BaCaIrAgN in Imma, #74 ((001) plane strained biaxially by +1%) was studied in r2SCAN, where its softest optical mode frequency at q = 0 (negative if unstable) equals 17.55 1/cm. Within PBEsol, Hf2V3Pt in R-3m, #166 is found to have a softest optical mode frequency at q = 0 (negative if unstable) of 112.1 1/cm. Within HSE06, Ir2CoAl3 in P4/mmm, #123 is found to have a softest optical mode frequency at q = 0 (negative if unstable) of 96.09 1/cm. Within r2SCAN, Sr4GeSe5 in I4, #79 (keeping the Ca4GeSe5 lattice) is found to have a softest optical mode frequency at q = 0 (negative if unstable) of 66.10 1/cm. Mg2CdZnSe4 in Amm2, #38 was studied in r2SCAN, where its softest optical mode frequency at q = 0 (negative if unstable) equals 39.91 1/cm, its directionally averaged lattice thermal conductivity κ_L at 300 K equals 7.376 W/mK and its average κ_L at 300 K (isotopically pure) equals 7.689 W/mK. Sn3Ge2C in I-4m2, #119 (+2% uniaxial strain parallel to [001]) was studied in PBEsol, where its softest optical mode frequency at q = 0 (negative if unstable) equals 44.47 1/cm. Within r2SCAN, Ga3Al2BAs6 in P3m1, #156 ((0001) plane strained biaxially by +0.8%) is found to have a softest optical mode frequency at q = 0 (negative if unstable) of 43.79 1/cm. ZrZnGa in F-43m, #216 was studied in PET-OMat-S (machine-learned potential), where its softest optical mode frequency at q = 0 (negative if unstable) equals 165.5 1/cm. AgAlO2 in P63/mmc (-1.5% biaxial strain in the (11-20) plane) was studied in GAM, where its softest optical mode frequency at q = 0 (negative if unstable) equals 43.22 1/cm, its direction-averaged optical dielectric constant equals 5.185 and its directionally averaged long-wavelength refractive index equals 2.277. Within HSE06, RbNiSbF6 in P3, #143 is found to have a softest optical mode frequency at q = 0 (negative if unstable) of 72.85 1/cm. Ti4ZnInO2 in P-6m2, #187 was studied in PBEsol, where its softest optical mode frequency at q = 0 (negative if unstable) equals 75.09 1/cm. indium tantalate in C2/m, #12 was studied in PBEsol, where its softest optical mode frequency at q = 0 (negative if unstable) equals 67.54 1/cm, its directionally averaged lattice thermal conductivity κ_L at 300 K equals 6.280 W/mK and its average κ_L at 300 K (isotopically pure) equals 6.284 W/mK. LaCoNiB2 in I-4m2, #119 was studied in HSE06, where its softest optical mode frequency at q = 0 (negative if unstable) equals 120.0 1/cm. Hf2TiSe6 in R-3, #148 was studied in HSE06+D3(BJ), where its softest optical mode frequency at q = 0 (negative if unstable) equals 60.21 1/cm. Mg3HgO4 in C2/m was studied in PBEsol, where its softest optical mode frequency at q = 0 (negative if unstable) equals 84.12 1/cm. ordered Ga0.5Al0.5Te in P-6m2, #187 was studied in vdW-DF2, where its softest optical mode frequency at q = 0 (negative if unstable) equals 17.50 1/cm. B4PAsSb2 in Pmm2, #25 (at p = 4 GPa) was studied in r2SCAN, where its softest optical mode frequency at q = 0 (negative if unstable) equals 114.2 1/cm. TaPt in Cmcm, #63 was studied in HSE06, where its softest optical mode frequency at q = 0 (negative if unstable) equals 87.52 1/cm. Within PBEsol, InAl4N2As3 in I-4m2, #119 is found to have a softest optical mode frequency at q = 0 (negative if unstable) of 41.83 1/cm. Hg5S4Se in Imm2 was studied in PBEsol, where its softest optical mode frequency at q = 0 (negative if unstable) equals 20.63 1/cm, its directionally averaged lattice thermal conductivity κ_L at 300 K equals 1.031 W/mK and its average κ_L at 300 K (isotopically pure) equals 1.033 W/mK. Within PET-MAD-S 1.6 (machine-learned potential), Li2YBiTe4 in P2/m, #10 is found to have a softest optical mode frequency at q = 0 (negative if unstable) of 29.29 1/cm. Within PET-MAD-S 1.6 (machine-learned potential), Zn2GaPN4 in I-4, #82 ((001) plane strained biaxially by +3%) is found to have a softest optical mode frequency at q = 0 (negative if unstable) of 173.7 1/cm. cubic aluminum phosphide ((111) plane strained biaxially by -3%) was studied in r2SCAN, where its softest optical mode frequency at q = 0 (negative if unstable) equals 457.6 1/cm, its direction-averaged optical dielectric constant equals 7.338, its directionally averaged lattice thermal conductivity κ_L at 300 K equals 108.2 W/mK, its lattice thermal conductivity perpendicular to the c axis at 300 K equals 107.9 W/mK, its phonon thermal conductivity along the c-axis at 300 K equals 108.7 W/mK and its average κ_L at 300 K (isotopically pure) equals 108.2 W/mK. Experimentally, unstrained AlP (F-43m) has an electronic permittivity of 7.54 and a thermal conductivity of 0.9 W/(cm K), or 90 W/(m K) (300 K). Experimentally, unstrained AlP (cubic, F-43m) has a thermal conductivity of 92 W/(m K). Within r2SCAN, Ta2V2WMo in P4mm, #99 is found to have a softest optical mode frequency at q = 0 (negative if unstable) of 18.81 1/cm. Within PBEsol, Mg2SiGeBi4 in I-4, #82 (keeping the Mg2SiGeSb4 lattice) is found to have a softest optical mode frequency at q = 0 (negative if unstable) of -27.07 1/cm. Within HSE06, Be2Zn in Fd-3m, #227 is found to have a softest optical mode frequency at q = 0 (negative if unstable) of 167.1 1/cm. CdZn4S3Se2 in R3m was studied in PBEsol, where its softest optical mode frequency at q = 0 (negative if unstable) equals 31.71 1/cm. In6As5N in P31m, #157 was studied in CHGNet 0.3.0+D3(BJ) (machine-learned potential), where its softest optical mode frequency at q = 0 (negative if unstable) equals 17.26 1/cm. BaSrSn in F-43m, #216 was studied in PET-OMat-S (machine-learned potential), where its softest optical mode frequency at q = 0 (negative if unstable) equals 90.30 1/cm. MgLa2SnO6 in R-3, #148 was studied in PBEsol, where its softest optical mode frequency at q = 0 (negative if unstable) equals -51.02 1/cm. AgCu2 in P6_3/mmc, #194 was studied in HSEsol, where its softest optical mode frequency at q = 0 (negative if unstable) equals 47.95 1/cm. Within PET-MAD-S 1.6 (machine-learned potential), aluminum antimonide in F-43m, #216 ((001) plane strained biaxially by -2.4%) is found to have a softest optical mode frequency at q = 0 (negative if unstable) of 313.3 1/cm, a directionally averaged lattice thermal conductivity κ_L at 300 K of 45.33 W/mK, a lattice thermal conductivity perpendicular to the c axis at 300 K of 43.65 W/mK, a phonon thermal conductivity along the c-axis at 300 K of 48.70 W/mK and an average κ_L at 300 K (isotopically pure) of 46.35 W/mK. In experiments on AlSb (F-43m), the thermal conductivity is 60 W/(m K) (298 K, undoped). In experiments on unstrained AlSb (F-43m), the thermal conductivity is 0.6 W/(cm K) (298 K, lattice part). In experiments on unstrained AlSb (zincblende, F-43m), the thermal conductivity is 57 W/(m K) (298 K).